Calculated properties

LAK on r2SCAN geometries predicts that an O atom (bonded to 1 In and 3 Zn at 1.96 to 2.16 Å) in amorphous In-Zn oxide (In:Zn = 1:5) (defect-free, quenched sample 5) (remark: such values missed their lab check; a learned potential made the glass) has a ¹⁷O quadrupolar coupling constant C_Q of 2.07 MHz.
optB88-vdW//rev-vdW-DF2 gives the loss of one I atom from adsorbed Al(CH$_3$)I to the Cu(111) surface, leaving Al(CH$_3$)* and I* (remark: this method puts whole depositions too far uphill; a bond is so stretched that an adsorbate may be little more than its pieces) a ΔE$_{rxn}$ (species adsorbed separately) of -0.02 eV.